Crystal & Symmetry & System & Method & Remark & Result \\
\hline
ferroelectric lithium tantalate & - & ruthenium dopant on a tantalum site, sublattice concentration 1/8 & PBEsol & - & cell spin magnetic moment 3 μB \\
ordered Si0.5Ge2.5N4 & R-3m & - & MS2 & doubtful: it includes the strain energy of another functional's geometry & excess enthalpy over a mechanical mixture of Fd-3m Si3N4 and Fd-3m Ge3N4 2.635 meV atom⁻¹ \\